When YGa3O6 (No. 146) is calculated with DFT-HSE06 (remark: doubtful: it includes the strain energy of another functional's geometry), the Ga2O3–Y2O3 mixing energy (R-3c endmembers as reference) is 47.86 meV atom⁻¹.